| crystal | symmetry | case | method | remark | result |
|---|---|---|---|---|---|
| BaZnCu$_{2}$P$_{2}$ | P$\bar{3}$m1 | - | DFT (LDA) | - | calculated E$_{g}$ 0.00 eV |
| Sr$_{2}$MgS$_{3}$ | P$\bar{3}$m1 | - | DFT (PBEsol) | - | C13 39.36 GPa; C33 103.3 GPa; C44 41.47 GPa; VRH Poisson's ratio 0.262; v$_{L}$ (polycrystal) 5.449 km s⁻¹; speed of sound (shear waves, polycrystal) 3.094 km s⁻¹ |
| scandium monogermanide (ScGe) | P2$_{1}$/m | - | WC | - | density of states within about 0.4 eV of the Fermi energy 0.524 states/eV per atom |
| MgCdTeS | Cm | - | r²SCAN0 | - | calculated E$_{g}$ 3.06 eV |
| MgTi2Ir3 | P4/mmm | - | SevenNet-l3i5 (machine-learned potential) | - | minimum optical phonon frequency ω$_{min}$ at the Γ point (imaginary modes negative) 65.28 cm⁻¹ |
| CaCu$_{2}$Te$_{2}$ | P$\bar{3}$m1 | - | DFT (r2SCAN) | - | calculated E$_{g}$ 1.30 eV |
| Mg2PtSi2 | P4/mbm | - | mBEEF | - | ΔH$_{f}$ -0.49 eV per atom |
| In$_{2}$AlGaSe$_{4}$ | P1 | - | BEEF-vdW | - | ΔH$_{f}$ -0.62 eV per atom |
| AlGa3Se4 | C2 | - | hybrid DFT (HSE06) | - | ΔH$_{f}$ -0.60 eV per atom |
| KBaSb | F-43m | - | PBEsol+D3(BJ) | doubtful | m$_{h}$* (harmonic average over directions) 0.999 m0 |
| NbMo4 | R-3m | - | RPA@r²SCAN | - | ΔH$_{f}$ -0.09 eV per atom |
| PdCu$_{2}$ | C2/m | uniaxial [100] strain of -1.2% | DFT (r2SCAN) | - | minimum optical phonon frequency ω$_{min}$ at the Γ point (imaginary modes negative) 106.1 cm⁻¹ |